With Stillinger-Weber (force field), we obtain for ordered CdS$_{0.2}$Se$_{0.8}$ (R3m) a lowest optical-branch frequency at the BZ center (negative for an imaginary mode) of 42.44 1/cm.